Be2Re (P63/mmc), (10-10) surface, 7.5 Å film; PBEsol+SOC; mean density of states in a window of roughly ±0.2 eV centred on EF 0.511 states/eV per atom
Co1 W2(1 0 1) (I4/mcm), 3.7 Å film; r²SCAN; mean density of states in a window of roughly ±0.2 eV centred on EF 1.165 states/eV per atom
NbGa11Se18 (P1); HSE; lattice parameter along the a axis 8.838 angstrom; unit-cell parameter b 8.855 angstrom; c-axis length 10.94 angstrom
S1 Sb1 Sc2 (R3̄m); r²SCAN; atomic volume 21.3 Å³/atom
Au1 Zn5(101̄0) (P6̄2m), 8.2 Å film; vdW-DF2; vacuum work function 4.37 eV
Ga1 In6 (C2/m), Cd atom occupying an In lattice site (next to 2 Ga and 10 In), 1 in 24; OFR2 (remark: doubtful: it includes the strain energy of another functional's geometry); energy of substitution 0.18 eV
Cd4 Se2 Te3 Zn1 (C2), Sb atom occupying a Te lattice site (site 3 of 3), 1 in 9; LDA (remark: doubtful); cell spin magnetic moment 0.003 μ_B; maximum spin magnetic moment on a single atom 0.001 μ_B
Fe1 Ni3 Pd3 Pt1 (P4̄m2), neutral antisite Pt on the Pd sublattice (next to 2 Fe, 6 Ni, 2 Pd and 2 Pt), 32-atom cell; GGA-PBEsol; mean density of states in a window of roughly ±0.4 eV centred on EF 1.227 states/eV per atom; spin polarization near the Fermi level -44.17 %; cell spin magnetic moment 25.49 μ_B; maximum spin magnetic moment on a single atom 3.149 μ_B
YNi₂B₂C (yttrium nickel borocarbide) (I4/mmm), (1 0 0) surface plane, 7.0 Å film; LDA (remark: doubtful: it includes the strain energy of another functional's geometry); surface energy per unit area 2.57 J/m²
Ag1 Bi1 F2 S1(1 1 0) (Cmcm), 11.0 Å film; WC (remark: doubtful: it includes the strain energy of another functional's geometry); surface energy per unit area 0.49 J/m²
Cd1 K2 O7 P2 (C2/c); GW (G₀W₀@r2SCAN); theoretical largest Eg near the Fermi energy 6.824 eV; theoretical ε(lowest unoccupied) − ε(highest occupied) 6.824 eV
Al1 Cu4 La2 Sn3 (P4̄m2), neutral antisite Al on the La sublattice, 30-atom cell; GGA-PBEsol; mean density of states in a window of roughly ±0.4 eV centred on EF 0.398 states/eV per atom
Ca2 Mg1 O3 (P3̄m1); TASK; hole effective mass (harmonic mean over directions) 1.045 mₑ
Li2 Na2 Pb1 Sb2, thin film exposing the (101̄1) face, about 8 Å thick (on the ordered crystal's own axes), with In for the outermost Li; HSE; theoretical direct band gap 1.120 eV
Co1 Si2 Y2(0 1 0) (C2/m), 8.2 Å film; GGA-PBEsol; surface energy per unit area 1.84 J/m²
Se4 Si1 Sn2 (Cm); HSE; mean Se NN distance 2.280 angstrom
L10 manganese aluminum, Co atom occupying a Mn lattice site, 1 in 16; GGA-PBEsol (remark: doubtful); cell spin magnetic moment 33.32 μ_B
TcBr3 (Pmmn), neutral Br vacancy (site 1 of 4), 32-atom cell; MGGAC; mean density of states in a window of roughly ±0.4 eV centred on EF 0.846 states/eV per atom
Nb7 Ru1(1 0 0) (I4/mmm), 9.1 Å film; HSE12s (remark: doubtful: it includes the strain energy of another functional's geometry); surface energy per unit area 2.52 J/m²
Ag3 P1 Se4 (P4̄3n), Sn atom occupying a P lattice site, 1 in 4; GGA-PBEsol; theoretical ε(lowest unoccupied) − ε(highest occupied) 0.000 eV
MnAlSi (I4mm); r²SCAN; atomic volume 11.9 Å³/atom
In3 Ru1, thin film exposing the (100) face, about 7 Å thick, with Ga for the outermost In; BEEF-vdW; vacuum work function 4.29 eV
Ca1 Rb1 Sb1, thin film exposing the (100) face, about 11 Å thick, with Ba for the outermost Ca; GGA-PBEsol; E_vac − E_CBM 1.75 eV
Mo1 Si1 Ti1(101̄0) (P6̄2m), 5.9 Å film; HSE12s; theoretical electronic band gap 0.00 eV
Al2 Se5 (C2/m), 2D sheet, 1 layer; LDA; ionization potential 5.60 eV
C3 Ti2 Zr1(1 1 0) (I4/mmm), 8.9 Å film; BEEF-vdW; mean density of states in a window of roughly ±0.2 eV centred on EF 0.187 states/eV per atom
Co12 Nb1 Ta3 (P6̄m2), neutral antisite Ta on the Co sublattice (next to 8 Co, 1 Nb and 3 Ta), 48-atom cell; OFR2; mean density of states in a window of roughly ±0.4 eV centred on EF 0.942 states/eV per atom
Mn8 Nb2 Ti1 Zr1 (P3m1); r²SCAN; average distance d_avg from Ti to the 16 nearest atoms 2.847 angstrom
CaAu2Al (Pnma), (100) surface, 11.2 Å film; GGA-PBEsol; surface energy per unit area 1.25 J/m²
Mg1 Pb2 Sn2 Te5 (Cm); HSE; theoretical electronic band gap 0.60 eV
CoPdAu2In (P3m1); OFR2; mean density of states in a window of roughly ±0.4 eV centred on EF 0.536 states/eV per atom; maximum spin magnetic moment on a single atom 2.034 μ_B
Hf6 N7 Ti1 (R3̄m), O atom occupying a N lattice site (site 2 of 4), 14.3% O; PBEsol+DMFT; largest paramagnetic-state d-shell local moment at long times 0.107 μ_B; largest unscreened (instantaneous) d-shell local moment 1.439 μ_B